Ce2OsRhAs2O2 (space group P-4m2) by r²SCAN → Ce-site μ_spin magnitude (incl. SOC) 0.81 μ_B, total spin mag. moment incl. SO coupling 1.77 μB per formula unit
Sr₃Ir₂O₇ (space group I4/mmm) by r²SCAN → Ir-site μ_spin magnitude (incl. SOC) 0.24 μ_B
AuIrF₆ (space group P1̄) by r²SCAN+rVV10 → Ir-site μ_spin magnitude (incl. SOC) 0.36 μ_B, total spin mag. moment incl. SO coupling 1.45 μB per formula unit
Cs₂IrCl₆ (space group Fm3̄m) by r²SCAN+rVV10 → Ir-site μ_spin magnitude (incl. SOC) 0.14 μ_B, total spin mag. moment incl. SO coupling 0.25 μB per formula unit
Rb₂NaCrI₆ (space group C2/m) by r²SCAN+U+rVV10 → Cr-site μ_spin magnitude (incl. SOC) 3.24 μ_B
MgRh2IrO6 (space group R3) by r²SCAN → Ir-site μ_spin magnitude (incl. SOC) 0.28 μ_B
Cs2NiI4 (space group P4/mmm) by r²SCAN+U+rVV10 → Ni-site μ_spin magnitude (incl. SOC) 1.58 μ_B
RbFe₂AuBr₈ (space group P1̄) by r²SCAN+U+rVV10 → Fe-site μ_spin magnitude (incl. SOC) 3.84 μ_B
BaIrOsO₆ (space group Imma) by r²SCAN → Ir-site μ_spin magnitude (incl. SOC) 0.13 μ_B
ZnIrF₆ (space group R3̄) by r²SCAN → Ir-site μ_spin magnitude (incl. SOC) 0.05 μ_B, total spin mag. moment incl. SO coupling 0.11 μB per formula unit
Ba₃MnPaS₆ (space group R3̄c) by r²SCAN+rVV10 → Mn-site μ_spin magnitude (incl. SOC) 4.30 μ_B, Pa-site μ_spin magnitude (incl. SOC) 0.85 μ_B
NaAgIrF₆ (space group P3̄1c) by r²SCAN → Ir-site μ_spin magnitude (incl. SOC) 0.03 μ_B, total spin mag. moment incl. SO coupling 0.07 μB per formula unit
Ca₅PuN₄ (space group C2/m) by r²SCAN → Pu-site μ_spin magnitude (incl. SOC) 3.49 μ_B
Al₂IrO₆ (space group P4₂/mnm) by r²SCAN → Ir-site μ_spin magnitude (incl. SOC) 0.23 μ_B
AuPuF₆ (space group P1̄) by r²SCAN → Au-site μ_spin magnitude (incl. SOC) 0.54 μ_B, Pu-site μ_spin magnitude (incl. SOC) 3.46 μ_B
Cs₂IrCl₂F₄ (space group I4/mmm) by r²SCAN+rVV10 → Ir-site μ_spin magnitude (incl. SOC) 0.21 μ_B, total spin mag. moment incl. SO coupling 0.37 μB per formula unit
BaIrF₆ (space group R3̄) by r²SCAN → Ir-site μ_spin magnitude (incl. SOC) 0.07 μ_B, total spin mag. moment incl. SO coupling 0.15 μB per formula unit